Hf5Mn4Ir (P4/mmm) by r²SCAN + spin-orbit coupling → magneto-crystalline anisotropy energy density K$_{MCA}$ -0.043 MJ/m³, MCA energy -0.022 meV per magnetic atom
TiCrNi6 (P-6m2) by r²SCAN + spin-orbit coupling → magneto-crystalline anisotropy energy density K$_{MCA}$ 0.28 MJ/m³, MCA energy 0.16 meV per magnetic atom
Nb$_3$Fe$_8$In (P3m1, no. 156) by r²SCAN + spin-orbit coupling → magneto-crystalline anisotropy energy density K$_{MCA}$ -0.12 MJ/m³, MCA energy -0.015 meV per magnetic atom
ScFe2RuC (P4/mmm) by r²SCAN + spin-orbit coupling → magneto-crystalline anisotropy energy density K$_{MCA}$ 0.41 MJ/m³, MCA energy 0.079 meV per magnetic atom
Z-phase CrNbN by r²SCAN + spin-orbit coupling → magneto-crystalline anisotropy energy density K$_{MCA}$ 0.11 MJ/m³, MCA energy 0.024 meV per magnetic atom
ordered MnAs$_{0.5}$P$_{0.5}$ (P$\bar{6}$m2, no. 187) by r²SCAN + spin-orbit coupling → magneto-crystalline anisotropy energy density K$_{MCA}$ -1.15 MJ/m³, MCA energy -0.22 meV per magnetic atom
YCoSi (I4/mmm, no. 139) by r²SCAN + spin-orbit coupling → magneto-crystalline anisotropy energy density K$_{MCA}$ -0.10 MJ/m³, MCA energy -0.034 meV per magnetic atom
FePt$_2$ (Cmcm, no. 63) by r²SCAN + spin-orbit coupling → magneto-crystalline anisotropy energy density K$_{MCA}$ 0.039 MJ/m³, MCA energy 0.010 meV per magnetic atom